First-principles data

Ga₄B₃Sb₇ (R3m) by PET-OMAD-S (machine-learned potential) → shear modulus (Hill average) 34.03 GPa, Young's modulus (Hill average) 86.71 GPa, elastic constant C11 109.0 GPa, elastic constant C12 36.23 GPa, elastic constant C13 37.44 GPa, elastic constant C33 138.7 GPa
KBeP (P-6m2) by PET-MAD-S 1.6+D3(BJ) (machine-learned potential) → shear modulus (Hill average) 37.01 GPa, Young's modulus (Hill average) 88.90 GPa, elastic constant C11 143.1 GPa, elastic constant C12 28.93 GPa, elastic constant C13 8.83 GPa, elastic constant C33 85.97 GPa